formula & space group & case & theory & a-axis length [Å] & c-axis length [Å] & volumetric mass density [g/cm³] & mean nearest-neighbour (NN) spacing [Å] & minimum distance from O to its nearest neighbors [Å] & longest O bond length in the first coordination shell [Å] \\
\hline
CdMgO$_2$ & R3m, No. 160 & +3.6% biaxial strain in the (0001) plane & r2SCAN & 3.494 & 16.61 & 4.786 & 2.043 & 1.950 & 2.220 \\